Computed values

When an O atom (bonded to 1 In and 2 Ga; 3.90 Å from the defect) at an O vacancy holding one H (charge -1; as H on metal; the missing O was bonded to 1 In and 3 Zn; nearest metals In at 1.6 Å, In at 1.8 Å, Zn at 2.0 Å, Zn at 3.6 Å and In at 3.9 Å) in a-InGaZnO4 cooled at a rate of 270 × 10¹² K/s is calculated with LAK on r2SCAN geometries (remark: such values missed their lab check; a learned potential made the glass; metals trap two of the electrons, and in HSE06 such forms are almost never as stable as charge +1; includes a lasting rearrangement of the glass), the ¹⁷O quadrupolar coupling constant C_Q is 5.15 MHz.